Simulation summary

A-type La2O3, Vac_O-F_O pair, charge -3, spin 1, on the O site with 6 La at a mean 2.73 Å and the O site with 4 La at a mean 2.39 Å, about C1 symmetry, nucleus: F with 6 La at 2.64 to 2.95 Å and 1 O at 2.98 Å, part of the defect, 2.91 Å from the atom with the most spin | PBEsol on HSE06 geometries (remark: the ground state is unsure; in a test radical the isotropic part was over 25% off the all-electron value) | isotropic ¹⁹F hyperfine coupling a: 22.7 MHz | axial ¹⁹F hyperfine coupling b (A∥ = a + 2b): 3.05 MHz
rock-salt MgO, Vac_Mg-F_O pair, charge +2, spin 3/2, about C2v symmetry, nucleus: F with 5 Mg at 2.09 to 2.18 Å, part of the defect, 3.05 Å from the atom with the most spin | r2SCAN on HSE06 geometries (remark: HSE06, which gave the structure, may spread the hole too far; in a test radical the isotropic part was over 25% off the all-electron value) | isotropic ¹⁹F hyperfine coupling a: -4.29 MHz | axial ¹⁹F hyperfine coupling b (A∥ = a + 2b): -1.15 MHz
monoclinic HfO2 in P21/c, F on O's site next to Zr on Hf's site, charge 0, spin 1/2, on the O site with 3 Hf at a mean 2.08 Å, about C1 symmetry, nucleus: F with 2 Hf at 2.10 to 2.25 Å and 1 Zr at 2.22 Å, part of the defect, 2.22 Å from the atom with the most spin | r2SCAN on HSE06 geometries (remark: in a test radical the isotropic part was over 25% off the all-electron value) | isotropic ¹⁹F hyperfine coupling a: 36.9 MHz | axial ¹⁹F hyperfine coupling b (A∥ = a + 2b): 24.6 MHz